Formula	Space group	Case	Functional	Result
PtS2Se2Ta	-	Cl-on-Se substitution (next to 2 Pt and 1 Ta) in a sheet, 6.25% Cl	PBEsol	DOS near EF (about ±0.4 eV) 0.354 states/eV per atom
CHf4N	Cmmm	(010) facet, 15.1 Å film	LDA	DOS near EF (about ±0.2 eV) 0.626 states/eV per atom